| Crystal | System | Theory | Remark | (+2/0) charge transition level above the VBM of monoclinic HfO2 [eV] |
|---|---|---|---|---|
| O vacancy near the interface of monoclinic-phase HfO2(001) on an amorphous SiO2 layer | depth 3.4 Å into m-HfO2 measured from interface 1, 3 Hf neighbours | HISS | one site in one model; the defect moves or rebonds away from this site; the same calculation in HSE06 missed its lab check | 5.05 |